Calculated properties

With r²SCAN on HSE06 geometries, we obtain for Pd at the Al position in aluminum nitride (0 charge state, S = 3/2, near-C3v symmetry) a net spin magnetization summed over all Al sites of 0.11 electrons, a net spin magnetization summed over all N sites of 1.52 electrons and a net spin magnetization summed over all Pd sites of 1.37 electrons.
With PBEsol on HSE06 geometries, we obtain for Pt at the Al position in α-aluminium oxide (No. 167) (q = 0, S = 1/2, approximately C1 symmetry) a net spin magnetization summed over all Al sites of 0.01 electrons, a net spin magnetization summed over all O sites of 0.42 electrons and a net spin magnetization summed over all Pt sites of 0.57 electrons.
Calculations on Al at the Si position paired with an O vacancy defect in zircon-type ZrSiO4 (q = +2, S = 1/2, approximately C1 symmetry) with r²SCAN on HSE06 geometries yield a net spin magnetization summed over all Al sites of 0.00 electrons, a net spin magnetization summed over all O sites of 1.02 electrons, a net spin magnetization summed over all Si sites of 0.00 electrons and a net spin magnetization summed over all Zr sites of -0.02 electrons.
With HSE06, we obtain for Al at the Y position paired with an O vacancy defect in cubic yttrium(III) oxide (No. 206) (+1 charge state, spin-1/2, at the Y site with 6 O neighbors at an average distance of 2.28 Å, near-C1 symmetry) a net spin magnetization summed over all Al sites of 0.03 electrons, a net spin magnetization summed over all O sites of 0.30 electrons and a net spin magnetization summed over all Y sites of 0.68 electrons.
With r²SCAN on HSE06 geometries, we obtain for Al at the Si position paired with an interstitial Na atom in alpha-quartz silicon dioxide (No. 154) (q = -1, S = 1/2, approximately C1 symmetry) (remark: this charge is never the stable one) a net spin magnetization summed over all Al sites of 0.00 electrons, a net spin magnetization summed over all Na sites of 0.00 electrons, a net spin magnetization summed over all O sites of 0.43 electrons and a net spin magnetization summed over all Si sites of 0.56 electrons.
With PBEsol on HSE06 geometries, we obtain for Al on Hf's site next to F on O's site in HfO2 (Pca21) (charge -1, spin 1/2, on the O site with 3 Hf at a mean 2.10 Å, about C1 symmetry) (remark: this charge is never the stable one; the electron may be partly the host's own) a net spin magnetization summed over all Al sites of 0.00 electrons, a net spin magnetization summed over all F sites of 0.06 electrons, a net spin magnetization summed over all Hf sites of 0.62 electrons and a net spin magnetization summed over all O sites of 0.32 electrons.
With r²SCAN on HSE06 geometries, we obtain for Al on Hf's site next to Ti on Hf's site in HfZrO4 (Pc) (polar orthorhombic phase, Hf and Zr in alternate (001) planes, charge 0, spin 1/2, about C1 symmetry) (remark: a lower, rearranged state exists) a net spin magnetization summed over all Al sites of -0.01 electrons, a net spin magnetization summed over all Hf sites of 0.00 electrons, a net spin magnetization summed over all O sites of 1.03 electrons, a net spin magnetization summed over all Ti sites of -0.01 electrons and a net spin magnetization summed over all Zr sites of -0.01 electrons.
Calculations on Al at the Ti position paired with an O vacancy defect in tetragonal strontium titanium oxide (defect charge +2, electron spin 1/2, O lattice site with 4 O–Sr and 2 O–Ti distances averaging 2.49 Å overall, symmetry approx. C1) with r²SCAN on HSE06 geometries (remark: some of the distortion may be the host's own) yield a net spin magnetization summed over all Al sites of -0.01 electrons, a net spin magnetization summed over all O sites of 1.05 electrons, a net spin magnetization summed over all Sr sites of -0.01 electrons and a net spin magnetization summed over all Ti sites of -0.02 electrons.
With r²SCAN on HSE06 geometries, we obtain for Al on Ge's site next to Si on Ge's site in rutile GeO2 (P42/mnm) (charge 0, spin 1/2, about Cs symmetry) a net spin magnetization summed over all Al sites of -0.01 electrons, a net spin magnetization summed over all Ge sites of -0.03 electrons, a net spin magnetization summed over all O sites of 1.04 electrons and a net spin magnetization summed over all Si sites of -0.01 electrons.
With PBEsol on HSE06 geometries, we obtain for Al at the Si position paired with B at the Si position in sinoite (disilicon dinitride oxide) (q = 0, S = 1, approximate C1 symmetry) a net spin magnetization summed over all Al sites of 0.00 electrons, a net spin magnetization summed over all B sites of -0.01 electrons, a net spin magnetization summed over all N sites of 1.75 electrons, a net spin magnetization summed over all O sites of 0.24 electrons and a net spin magnetization summed over all Si sites of 0.02 electrons.
Calculations on Al on C's site next to N on C's site in C (Fd-3m) (charge +1, spin 1/2, about Cs symmetry) with r²SCAN on HSE06 geometries (remark: probably depends on the cell's size) yield a net spin magnetization summed over all Al sites of 0.04 electrons, a net spin magnetization summed over all C sites of 0.96 electrons and a net spin magnetization summed over all N sites of 0.00 electrons.